DFT results

Within r²SCAN, Sr6Ag5Zn in Cmmm is found to have an Ag 4d PDOS per atom integrated over occupied states of 9.9, an occupied Ag 4d band centre relative to EF of -4.90 eV, a Zn 3d PDOS per atom integrated over occupied states of 10 and an occupied Zn 3d band centre relative to EF of -7.25 eV.

Cs2NaVF6 in C2/m was studied in r2SCAN+U, where its Cs 5p PDOS per atom integrated over occupied states equals 5.9, its occupied Cs 5p band center relative to the valence band maximum equals -7.61 eV, its V 3d PDOS per atom integrated over occupied states equals 2.9, its occupied V 3d band center relative to the valence band maximum equals -2.35 eV, its F 2p PDOS per atom integrated over occupied states equals 5.7 and its occupied F 2p band center relative to the valence band maximum equals -4.43 eV.